the gas-phase dissociative electron attachment e⁻ + SeH(NMe2) → SeH + NMe2⁻ was studied in r2SCAN-D4//ωB97X-D3(BJ) (remark: not checked against measurements), where its thermochemical reaction threshold ΔE(0 K) equals 1.42 eV.
ScH(g) + e⁻ → Sc(g) + H⁻(g) was studied in PBE0-D3(BJ)//ωB97X-D3(BJ) (remark: not checked against measurements; a ground state's spin is unsure), where its thermochemical reaction threshold ΔE(0 K) equals 1.72 eV.
neutral loss of PF₃ on electron ionization of gaseous Co(PF₃)₃ (products: Co(PF₃)₂⁺ + PF₃ + 2 e⁻) was studied in ωB97M-V//ωB97X-D3(BJ) (remark: not checked against measurements), where its thermochemical reaction threshold ΔE(0 K) equals 7.91 eV.
Within B2GP-PLYP-D3(BJ)//ωB97X-D3(BJ), the gas-phase ion-pair formation e⁻ + Hdmap → dmap⁺ (rearranged) + H⁻ + e⁻ (parent molecule: 1-dimethylamino-2-propanol, dmap: 1-dimethylamino-2-propoxyl radical) (remark: not checked against measurements) is found to have a thermochemical reaction threshold ΔE(0 K) of 8.59 eV.
the electron-induced fragmentation of a free Nb(NH₂) molecule into a singly charged niobium cation, neutral NH₂ and 2 outgoing electrons was studied in B2GP-PLYP-D3(BJ)//ωB97X-D3(BJ) (remark: not checked against measurements; an atom's spin-orbit lowering may be too small), where its thermochemical reaction threshold ΔE(0 K) equals 10.58 eV.
the formation of the Ru(O)H⁺/O⁻ ion pair in electron collisions with free RuO₂H molecules was studied in PBE0-D3(BJ)//ωB97X-D3(BJ) (remark: not checked against measurements; a ground state's spin is unsure), where its thermochemical reaction threshold ΔE(0 K) equals 12.70 eV.
Within CCSD(T)//ωB97X-D3(BJ), the gas-phase EI fragmentation pathway CO(OH)₂ + e⁻ → HOCO₂ + H⁺ + 2e⁻ (parent molecule: carbonic acid) is found to have a thermochemical reaction threshold ΔE(0 K) of 18.32 eV.
the gas-phase dissociative ionization e⁻ + WCl5(OMe2) → WCl5⁺ + Me2O + 2 e⁻ was studied in ωB97M-V//ωB97X-D3(BJ) (remark: not checked against measurements; far from the other functionals), where its thermochemical reaction threshold ΔE(0 K) equals 9.67 eV.
Within ωB97M-V//ωB97X-D3(BJ), the gas-phase dissociative ionization e⁻ + CCl2I2 → CClI2 + Cl⁺ + 2 e⁻ is found to have a thermochemical reaction threshold ΔE(0 K) of 15.86 eV.
the production of NH₂⁻ plus Bi(NH₂)₂ by dissociative attachment of a free electron to vapor-phase Bi(NH₂)₃ was studied in ωB97M-V//ωB97X-D3(BJ) (remark: not checked against measurements), where its thermochemical reaction threshold ΔE(0 K) equals 1.82 eV.
Within B2GP-PLYP-D3(BJ)//ωB97X-D3(BJ), the gas-phase dissociative ionization e⁻ + Al(nPr)Cl2 → AlCl2⁺ + nPr + 2 e⁻ (remark: not checked against measurements) is found to have a thermochemical reaction threshold ΔE(0 K) of 11.12 eV.
Within CCSD(T)//ωB97X-D3(BJ), the gas-phase dissociative electron attachment e⁻ + InMe(NH2) → InMe + NH2⁻ (remark: not checked against measurements) is found to have a thermochemical reaction threshold ΔE(0 K) of 0.87 eV.
Within r2SCAN-D4//ωB97X-D3(BJ), the gas-phase dissociative electron attachment e⁻ + CoCp(CNMe) → CoCp + CNMe⁻ (as loosely held pieces) (CNMe: methyl isocyanide) (remark: not checked against measurements) is found to have a thermochemical reaction threshold ΔE(0 K) of 2.63 eV.
the electron-induced dipolar dissociation of gaseous AsOBr₃ into Br⁻ and rearranged AsOBr₂⁺ was studied in CCSD(T)//ωB97X-D3(BJ) (remark: not checked against measurements), where its thermochemical reaction threshold ΔE(0 K) equals 7.99 eV.
Within CCSD(T)//ωB97X-D3(BJ), the gas-phase ion-pair formation e⁻ + CH2CHO → CHCHO⁺ (rearranged) + H⁻ + e⁻ (parent molecule: vinoxy radical) (remark: not checked against measurements) is found to have a thermochemical reaction threshold ΔE(0 K) of 10.35 eV.
the gas-phase ion-pair formation e⁻ + Cu(acac)(NCMe) → Cu(acac)⁻ + MeCN⁺ + e⁻ (NCMe: acetonitrile, acac: acetylacetonato) was studied in ωB97M-V//ωB97X-D3(BJ) (remark: not checked against measurements), where its thermochemical reaction threshold ΔE(0 K) equals 12.66 eV.